Simulation summary

Ti3CrCN (space group Amm2), spins up-up-down | WC | net spin moment: 0.02 μB/atom
BN (space group P-6m2), +1% uniaxial strain along [1-100] | rev-vdW-DF2 (remark: doubtful) | hole effective mass (harmonic mean over directions): 0.936 m_e
TeI4 (space group I4_1/amd), -1.2% biaxial strain in the (001) plane | HSE06+D3 | volume per atom: 44.1 Å³ per atom
Ta4SnC2As (space group P-6m2), +2.4% biaxial strain in the (0001) plane | r²SCAN | DOS within ~0.2 eV of EF: 0.320 states/eV per atom | strain energy: 13.82 meV per atom | avg. in-plane stress (+ = tension): 6.441 GPa